With r2SCAN+U, we obtain for CoO$_7$P$_2$Zn (P-1, #2) a mean Co spin moment together with the spin it induces in its surroundings of 3 Bohr magnetons.
Calculations on MnO$_8$SbV$_2$ (Cmmm, #65) with r2SCAN+U yield a mean Mn spin moment together with the spin it induces in its surroundings of 4 Bohr magnetons and a mean V spin moment together with the spin it induces in its surroundings of 1 Bohr magnetons.
With r²SCAN, we obtain for CoCuLa$_2$N (P4/mmm, #123) a mean Co spin moment together with the spin it induces in its surroundings of 1.13 Bohr magnetons.
With r²SCAN, we obtain for BiO$_6$OsPb (P-31c, #163) a mean Os spin moment together with the spin it induces in its surroundings of 0.99 Bohr magnetons.
Calculations on CFeLi$_3$O$_7$P (P2$_1$/m, #11) with r2SCAN+U yield a mean Fe spin moment together with the spin it induces in its surroundings of 4 Bohr magnetons.
Calculations on BaMnS$_3$Sr (Cmcm, #63) with r²SCAN yield a mean Mn spin moment together with the spin it induces in its surroundings of 4.92 Bohr magnetons.
Calculations on Mg$_4$Mo$_2$O$_9$ (C2/c, #15) with r2SCAN+U yield a mean Mo spin moment together with the spin it induces in its surroundings of 1 Bohr magnetons.
With r2SCAN+U+rVV10, we obtain for InCrSbF6 (P1) a mean Cr spin moment together with the spin it induces in its surroundings of 4 Bohr magnetons.
With r²SCAN, we obtain for Ti2AuGa (P4/mmm) a mean Ti spin moment together with the spin it induces in its surroundings of 0.85 Bohr magnetons.
With r²SCAN, we obtain for SrAg(CO3)2 (C2/c) a mean Ag spin moment together with the spin it induces in its surroundings of 0.90 Bohr magnetons.
Calculations on FeO$_6$RhSr$_2$ (Fm-3m, #225) with r²SCAN yield a mean Fe spin moment together with the spin it induces in its surroundings of 6.9 Bohr magnetons.
With r2SCAN+U, we obtain for K2FeP2O7 (P-421m) a mean Fe spin moment together with the spin it induces in its surroundings of 4 Bohr magnetons.
With r²SCAN, we obtain for NaGdHgF6 (P3) a mean Gd spin moment together with the spin it induces in its surroundings of 7 Bohr magnetons.
Calculations on CoLi$_4$O$_6$Pb (C2, #5) with r2SCAN+U yield a mean Co spin moment together with the spin it induces in its surroundings of 1 Bohr magnetons.
With r2SCAN+U, we obtain for Ba$_2$MnO$_7$Si$_2$ (C2/c, #15) a mean Mn spin moment together with the spin it induces in its surroundings of 5 Bohr magnetons.
With r2SCAN+U, we obtain for CoO$_6$Rh$_2$Ti (R3, #146) a mean Co spin moment together with the spin it induces in its surroundings of 3 Bohr magnetons.
Calculations on Cr$_3$MnTa$_2$ (R-3m, #166) with r²SCAN (remark: With all its spins parallel, the crystal lies 7.6 meV per spin above this order in r2SCAN, which is far less than in the model. So its spins don't follow the model, and none of these values can be relied on) yield a mean Mn spin moment together with the spin it induces in its surroundings of 2.24 Bohr magnetons.
Calculations on Fe$_2$Sc$_3$Si$_3$ (Cmcm, #63) with r²SCAN yield a mean Fe spin moment together with the spin it induces in its surroundings of 1.27 Bohr magnetons.
With r²SCAN, we obtain for BiMnO$_6$Sr$_3$ (P2$_1$/c, #14) a mean Mn spin moment together with the spin it induces in its surroundings of 3.86 Bohr magnetons.
With r²SCAN, we obtain for Ag3MnI2F6 (C2/m) a mean Mn spin moment together with the spin it induces in its surroundings of 2.64 Bohr magnetons.
With r²SCAN, we obtain for C$_4$CrTa$_2$Y (Cmcm, #63) a mean Cr spin moment together with the spin it induces in its surroundings of 0.76 Bohr magnetons.
Calculations on Al$_2$NiS$_4$ (R-3m, #166) with r2SCAN+rVV10 yield a mean Ni spin moment together with the spin it induces in its surroundings of 2 Bohr magnetons.
With r2SCAN+rVV10, we obtain for AuBr$_6$Ce (C2/m, #12) a mean Au spin moment together with the spin it induces in its surroundings of 1 Bohr magnetons.
Calculations on AgCuRuO4 (Imma) with r²SCAN yield a mean Cu spin moment together with the spin it induces in its surroundings of 0.61 Bohr magnetons and a mean Ru spin moment together with the spin it induces in its surroundings of 2.6 Bohr magnetons.